Calculated properties

| Compound | Functional | Shortest adatom–Cu bond length at the global-minimum site [Å] | Adsorption height at the most stable site, measured from the clean surface's topmost atom [Å] | net atomic charge from Bader analysis at the most stable site [e] | Size of the adatom's Hirshfeld spin moment at its lowest-energy binding site [μB] |
|---|---|---|---|---|---|
| isolated Ti(ads) on biaxially strained Cu(100) (ε = −1.5%, compressive) | r2SCAN+rVV10 | 2.52 | 1.81 | 0.95 | 1.87 |